First-principles data

Within HSE06 hybrid DFT, an N vacancy near the interface of SiO2 on Si3N4 (3.6 Å into the amorphous Si3N4 from interface 2, at a site bonded to 3 Si) (remark: one site in one model; the glass itself may hold the carrier; this method missed its lab check) is found to have a -1/-2 trap level above the valence band edge of amorphous Si₃N₄ of 3.79 eV, an energy from the -1/-2 transition level up to the amorphous Si₃N₄ CBM of 0.66 eV, a -1/-2 trap level above the valence band edge of amorphous SiO₂ of 6.12 eV and an energy from the -1/-2 transition level up to the amorphous SiO₂ CBM of 1.35 eV.